Calculated properties

| Formula | Case | Functional | La 5d character of the excess-electron orbital in the relaxed anion [%] | La 6s character of the excess-electron orbital in the relaxed anion [%] | Share of the attached electron's orbital in the relaxed anion not accounted for by the isolated atoms' occupied shells [%] | Root-mean-square radius of the excess electron's orbital at the optimized anion geometry [Å] |
|---|---|---|---|---|---|---|
| gaseous LaCl3(thf) | name: trichloro(tetrahydrofuran)lanthanum | ωB97M-V//ωB97X-D3(BJ) | 45 | 35 | 17 | 2.5 |